Simulation summary

α-cristobalite SiO2(101) with 4.9 single silanols per nm², surface O atom (bonded to Si; accepting an H bond from N, accepting an H bond from O; 0.5 Å below the adsorbate-free surface's top heavy atom) beside reacted Hf(NEtMe)4 (turned into C12H34HfN4 (with H2 from the slab, on O)), coverage 0.61 per nm² / r2SCAN+rVV10 (remark: other products may be lower) / bonded O–Si distance 1.58 Å / r(H···A) as hydrogen-bond acceptor from O–H 1.70 Å / r(H···A) as hydrogen-bond acceptor from N–H 1.64 Å